polar orthorhombic (Pca21) ZrO2 with Si on 3.12% of the cation sites and Ti on 3.12% of the cation sites, stress-free, one quasi-random Zr30SiTiO64 cell, single domain, axis 1 the long one and 3 along the polarization as counted from fluorite / r2SCAN+rVV10 (remark: not checked against measurements; the polar phase is strongly distorted) / elastic tensor component C11: 287 GPa / elastic tensor component C22: 403 GPa / elastic tensor component C33: 407 GPa / elastic tensor component C23: 144 GPa / elastic tensor component C13: 112 GPa / elastic tensor component C12: 125 GPa
O vacancy near the interface of SiO2 on the ±c polar faces of 4H-SiC, 1.2 Å into the amorphous SiO2 from interface 2, the C face, (000-1), of 4H-SiC against SiO2, total charge 0, reaction: among the atoms of Si-Si + H2, a step that breaks H-H and forms Si-H and Si-H / HSE06 (remark: one path at one site in one model; a more direct path may be much lower; not checked against measurements) / forward reaction barrier: 0.81 eV / barrier height for the reverse reaction: 2.85 eV
AlH2Cp adsorbed on Al/Ru-terminated RuAl(110) / detailed balance with unit sticking on optB88-vdW//rev-vdW-DF2 (remark: the same calculation in rev-vdW-DF2 missed its lab check on binding energies; an adsorbate's ring lies on the surface, and has nearly left its metal) / log10(k_d/s⁻¹) for desorption at 200 °C: -23.9 / log10(k_d/s⁻¹) for desorption at 300 °C: -16.5 / log10(k_d/s⁻¹) for desorption at 400 °C: -11.3
trimethylgallium adsorbed on an adsorbate-free Ni(100) surface, intact molecule, surface coverage 1.04 nm^-2 / r2SCAN+rVV10 (remark: at best metastable, as a reacted form is lower in r2SCAN+rVV10) / surface distortion energy: 0.30 eV / deformation energy of the adsorbate: 1.16 eV / adsorbate-surface interaction energy E_int at the adsorbed geometry: -3.19 eV / dispersion component of the adsorption energy from the nonlocal correlation functional: -0.55 eV
anatase (TiO2), Ni substituting for Ti, charge +1, spin 1/2, about Cs symmetry, nucleus: O with 3 Ti at 1.92 to 2.00 Å, 2.74 Å from the atom with the most spin, mean of 2 alike / HSE06 (remark: a lower, rearranged state exists) / ¹⁷O A-tensor eigenvalue of smallest magnitude: -1.84 MHz / ¹⁷O A-tensor eigenvalue of intermediate magnitude: -1.98 MHz / largest-magnitude principal value of the ¹⁷O hyperfine tensor: -18.0 MHz / core-polarization contribution to the ¹⁷O isotropic hyperfine coupling constant: 4.35 MHz
2H-stacked WSe2 (P63/mmc) in which osmium substitutes for 4.17% of the tungsten atoms (impurity density 6.7×10²⁰ cm⁻³), bulk layered crystal, periodic neutral dopants, undoped r2SCAN+rVV10 lattice, site symmetry mm2, no SOC / r2SCAN on r2SCAN+rVV10 geometries (remark: not checked against measurements) / doping shift ΔE_v of the lowest-energy component of the split VB edge: -0.087 eV / spectral weight w of the lowest-lying state split from the VB edge: 86 % / doping-induced shift of the second-lowest VBM-derived level: 0.309 eV / spectral weight in the next-to-lowest level arising from valence band edge splitting: 10 %
prereactive complex in the gas-phase abstraction reaction of O atoms with GeH4 forming GeH3 and OH, multiplicity = 3 / PBE0-D3(BJ)//ωB97X-D3(BJ) (remark: not checked against measurements) / enthalpy at 298 K with respect to the infinitely separated reactants: -2.5 kJ mol⁻¹
a-SiO2 (4.1 OH/nm²), band of the Si-O stretch of O bonded to Ru and Si (the lower in wavenumber of 2 such; one mode per cell) at the reacting site after the step O-H* + O-Ru(EtCp)* → (O)2Ru* + EtCpH (earlier: Ru(EtCp)(dmpd) binds at O-H and loses dmpd as Hdmpd; dmpd = 2,4-dimethylpentadienyl), computational cell 1.5 nm² in area / PBEsol (remark: one small patch, and a learned potential made the glass; the product may have lower forms) / d_avg of the bonds involved in the stretching mode: 1.622 Å
cubic diamond (C), substitutional Ni, charge +1, spin 1/2, about C2v symmetry, nucleus: C with 4 C at 1.47 to 1.55 Å, 2.59 Å from the atom with the most spin, mean of 2 alike / r2SCAN on HSE06 geometries (remark: in a test radical the isotropic part was over 25% off the all-electron value) / A_iso(¹³C): -5.08 MHz / axial component b of the carbon-13 hyperfine tensor (A∥ = a + 2b): 2.39 MHz
initially clean Ir(100) after adsorption of 10.2 O atoms per nm², periodic surface cell, 1.18 nm² in area / RPBE//r2SCAN+rVV10 (remark: a rebuilt layer, which a real surface needn't reach; r2SCAN+rVV10 missed its lab check on level shifts) / work function Φ: 6.16 eV / Φ(modified) − Φ(unmodified): 0.76 eV
monoclinic HfO2, Cu–Lu complex (Cu_i–Lu_Hf), charge -1, spin 1/2, about C1 symmetry, nucleus: O with 4 Hf at 2.11 to 2.30 Å, 2.87 Å from the atom with the most spin / r2SCAN on HSE06 geometries (remark: this charge is never the stable one; in a test radical the isotropic part was over 25% off the all-electron value) / isotropic hyperfine interaction with the oxygen-17 nucleus: -19.4 MHz / anisotropic part b of the ¹⁷O hyperfine interaction (A∥ = a_iso + 2b): -7.59 MHz
ZB GaAs, Si–N complex (Si_Ga–N_As), charge 0, spin 1/2, about Cs symmetry, nucleus: As with 1 Si at 2.45 Å and 3 Ga at 2.48 to 2.51 Å, 2.45 Å from the atom with the most spin, mean of 2 alike / PBEsol on HSE06 geometries (remark: this charge is never the stable one; probably depends on the cell's size) / ⁷⁵As nuclear quadrupole coupling constant: 60.8 MHz / local spin population from Voronoi analysis: 0.025 electrons
rhombohedral LaAlO3 (R-3c), N on O's site / DD-RSH-CAM / shortest N–O bond length, q = +3: 1.43 Å / N displacement from the ideal lattice site, charge state +3: 1.40 Å / shortest N–Al bond length, q = 0: 1.95 Å / N displacement from the ideal lattice site, charge state 0: 0.02 Å / shortest N–Al bond length, q = -1: 1.90 Å / N displacement from the ideal lattice site, charge state -1: 0.02 Å
ZrSi2 (zirconium silicide) (Cmcm), Li_i migration, with b the longest axis and c the shortest / optB86b-vdW on r2SCAN geometries (remark: not checked against measurements) / migration barrier within the (010) plane: 2.07 eV / upper-bound activation energy for migration in three dimensions: 3.74 eV / highest saddle-point energy along the Li diffusion path relative to bulk Li: 2.93 eV
*CCCHO + *O → *CCCO + *OH on Rh(100) / harmonic transition-state theory on optB88-vdW//rev-vdW-DF2 (remark: the same calculation in rev-vdW-DF2 missed its lab check on barriers) / log10 of the forward rate coefficient in s⁻¹ per surface site at 200 °C, for unit coverages of the reactants: 0.6 / log10 of the forward rate coefficient in s⁻¹ per surface site at 300 °C, for unit coverages of the reactants: 3.0 / log10 of the forward rate coefficient in s⁻¹ per surface site at 400 °C, for unit coverages of the reactants: 4.6 / log10(k_rev/s⁻¹) at 300 °C, per site at unit coverages: 2.6
a 5-atom Zn cluster on W(110), with half a layer of O in threefold hollows (2×1), lowest form found, unreacted with the surface / r2SCAN+rVV10 (remark: this method missed its lab check; a larger cell may hold a lower, longer shape; the flat form isn't level) / average adatom–adatom binding energy per atom of the cluster, isolated-adatom reference (positive = attractive): 0.24 eV / detachment energy of one atom to an isolated adatom: 0.48 eV / energy per atom above the bulk-metal reference: 0.32 eV / binding energy per atom relative to free atoms (positive = bound): 1.37 eV / binding energy relative to separate adsorbed clusters of 3 and 2 atoms (positive if bound): 0.03 eV